With HSE06 on r²SCAN geometries, we obtain for an In atom (bonded to 6 O at 2.05 to 2.25 Å) in amorphous InGaZnO4 quenched at 3 K/ps (defect-free, quenched sample 4) (remark: such values missed their lab check, which had only other elements; a learned potential made the glass) a ¹¹⁵In nuclear quadrupole coupling constant (C_Q) of 173 MHz.
With HSE06 ΔSCF on r²SCAN geometries, we obtain for the O atom (of those within 4 Å) whose 1s level changes most at an O vacancy holding one H (charge +1) in amorphous In-Ga oxide (In:Ga = 2:1) (remark: not checked against measurements; a learned potential made the glass; some sites include a lasting rearrangement of the glass) an intersite spread in the chemical shift of the O 1s photoelectron binding energy (1σ, 5 sites) of 0.45 eV.
With RPBE + dilute-defect thermodynamics with r²SCAN vibrations, we obtain for a vacancy on the Si sublattice (V(Si)) in RuSi (#221) (remark: the same calculation in r2SCAN missed its lab check on diffusion in compounds) a log10 of the equilibrium defect concentration per lattice site at 400 °C in the stoichiometric crystal of -4.3, a log10 of the equilibrium defect concentration per lattice site at 400 °C with 0.2 at.% excess Ru of -2.4 and a log10 of the equilibrium defect concentration per lattice site at 400 °C with 0.2 at.% excess Si of -6.2.
Calculations on the production of OH⁻ plus Co(OH) by dissociative attachment of a free electron to vapor-phase Co(OH)2 with B2GP-PLYP-D3(BJ)//ωB97X-D3(BJ) (remark: not checked against measurements) yield a thermodynamic threshold (T = 0 K) of 2.77 eV.
Calculations on CHF3 on W(110) precovered with 0.5 ML O in threefold hollow sites, (2×1) cell (coverage 0.88 per nm², intact) with r²SCAN+rVV10 yield a total Bader charge summed over the adsorbate atoms, net of nuclear charge of -0.03 e and a work function change upon adsorption of -0.01 eV.
With optB88-vdW//rev-vdW-DF2, we obtain for Ru(C2H5)Cp(CO)2 adsorbed on Ru(0001) (remark: the same calculation in rev-vdW-DF2 missed its lab check on binding energies) a harmonic Gibbs free energy of adsorption at 10 Pa and 200 °C of -1.14 eV, a harmonic Gibbs free energy of adsorption at 10 Pa and 300 °C of -0.83 eV and a harmonic Gibbs free energy of adsorption at 10 Pa and 400 °C of -0.51 eV.
Calculations on an H atom (neighbours Zn at 1.77 Å (which has 3 O), In at 1.95 Å (5 O); nearest O at 2.74 and 2.82 Å; H at 1.74 Å) at an O vacancy holding two H (charge +1; as two H on metals; the missing O was bonded to 4 In and 1 Zn; nearest metals Zn at 1.9 Å, In at 2.4 Å, In at 2.6 Å, In at 2.8 Å and In at 2.8 Å) in indium zinc oxide (amorphous, 5 In per 1 Zn) with LAK on r²SCAN geometries (remark: a learned potential made the glass; the structure isn't a minimum in HSE06; this form is never the stable one in HSE06) yield a local s spin magnetization inside the PAW sphere of 0.105 electrons.
With r²SCAN+rVV10, we obtain for TiO2 with a rutile-type crystal structure ((110) film strained 50% of the way to the lattice of RhO2, space group Ima2, the ideal rutile cell's axes a ≤ b) (remark: not checked against measurements; functionals disagree on how polar it is; undoped rutile TiO2 comes out much too soft) an average polar shift of Ti in the a direction of 0.000 Å, a mean Ti polar displacement along the b axis of 0.000 Å, an average polar displacement of Ti along c of 0.000 Å and a formal-charge ionic polarization of 0.0 μC/cm2.
With PBEsol on r²SCAN+rVV10 geometries, we obtain for a free-standing (101) slab of polar orthorhombic (Pca21) ZrO2 with 8 cation layers (polar axis c, with 1 × (O replaced by NH) on each face per 37 Å² cell) (remark: not checked against measurements; includes the effect of the field from its faces' net charge; it may have no barrier to the lower form; only metastable) an excess energy normalised to surface area, averaged over both sides, taking the crystal and free NH3 and H2O at 0 K as zero of 2.203 J/m², an E − E_ref (ref.: bulk monoclinic P21/c with isolated NH3 and H2O at 0 K) of 689.6 meV per cation and a reaction energy relative to the bare film per O replaced by NH, with NH3 consumed and H2O released (negative if favorable) of 0.970 eV.
With r²SCAN, we obtain for the F-S pair (F on Cu's site and S on Cu's site) in Cu (Fm-3m) (108-site supercell, 3.74 Å apart, on lattice sites 4.37 Å apart, sharing 2 host neighbours) a closest S-Cu contact of 2.45 Å and an off-center displacement of S of 0.14 Å.
Calculations on Al-substituting Si at the [001] symmetric tilt Σ5 (210) grain boundary in CsCl-type RuAl (one solute atom per 1.19 nm²) with PBEsol (remark: not checked against measurements) yield a free-surface minus interface segregation energy per solute atom (Rice-Wang, negative = embrittling), with the solute at its as-cleaved surface site of 0.61 eV.
Calculations on the gas-phase reaction e + TaHCl → TaH + Cl⁺ + 2e with PBE0-D3(BJ)//ωB97X-D3(BJ) (remark: not checked against measurements; includes a large, rough spin-orbit shift; a ground state's spin is unsure) yield a thermodynamic threshold (T = 0 K) of 18.00 eV.
With ωB97M-V//PBE0-D3(BJ), we obtain for the gas-phase reaction BMe2(NHEt) → BHMe2 + HN=CHMe (remark: not checked against measurements) a HTS − H_reactants at 298 K, single step of 229.2 kJ mol⁻¹, a Δ‡G (one step, 298 K, 1 bar) of 234 kJ mol⁻¹, a Δ‡G (one step, 500 K, 1 bar) of 236 kJ mol⁻¹ and a Δ‡G (one step, 700 K, 1 bar) of 238 kJ mol⁻¹.
Calculations on ZnCl adsorbed on the Rh(111) surface precovered with 11.9 × 10^14 Zn atoms/cm² (1.01 nm² cell) with rev-vdW-DF2 (remark: this method missed its lab check on clean surfaces; the surface itself rearranges) yield a formation energy referenced to solid Zn and gas-phase HCl and H2 of -2.44 eV and an adsorption energy penalty vs. the clean surface (positive = weaker binding) of -0.76 eV.
Calculations on free-standing wz-GaN(10-10) (bulk space group P6_3mc, thickness of 6 cation layers) (2×1 cell, with 2 H2O taken up on each face per 33 Å² cell) with r²SCAN+rVV10 (remark: not checked against measurements) yield a ⟨q_Bader⟩ of cations in cation layer 1 (surface layer = 1, average of both faces) of 1.68 e, a ⟨q_Bader⟩ of cations in cation layer 2 (surface layer = 1, average of both faces) of 1.62 e and a ⟨q_Bader⟩ of cations in cation layer 3 (surface layer = 1, average of both faces) of 1.62 e.
Calculations on LuSi (Cmcm) (r2SCAN structure, axes c < a < b) with r²SCAN + SOC yield a Sharvin conductance per unit area through the (001) plane of 0.765 ×10¹⁵ S/m², a Sharvin conductance per unit area through the (100) plane of 0.230 ×10¹⁵ S/m², a Sharvin conductance per unit area through the (010) plane of 0.303 ×10¹⁵ S/m², a Sharvin conductance per unit area through the (110) plane of 0.246 ×10¹⁵ S/m², a Sharvin conductance per unit area through the (101) plane of 0.591 ×10¹⁵ S/m² and a Sharvin conductance per unit area through the (011) plane of 0.723 ×10¹⁵ S/m².